Simulation summary

DFT-LDA predicts that Zr2CO (space group P4/mmm) (remark: doubtful: it includes the strain energy of another functional's geometry) has an energy of mixing from ZrC and ZrO in the Fm-3m structure of -127.7 meV/atom.